First-principles data

compound; symmetry; system; method; remark; result
VO (11-20) surface; #166; 6.6 Å thick layer; r²SCAN; -; "near-Fermi-level density of states (DOS, window half-width ≈ 0.2 eV) 0.559 states/eV per atom; spin polarization near the Fermi level 91.08 %; largest on-site spin moment 2.529 Bohr magnetons"
Mg5Zn; #47; Zn-site Al, 1/12 substitution; GGA-PBEsol; -; substitutional energy 0.24 eV
Fe4CoSi (110) surface; #123; 7.9 Å thick layer; GGA-PBEsol; -; work function Φ 4.91 eV
La2Rh2Au; Cmmm; neutral Au-on-Rh antisite, 25-atom cell, from the pure elements; HSE; doubtful: it includes the strain energy of another functional's geometry; formation energy 0.24 eV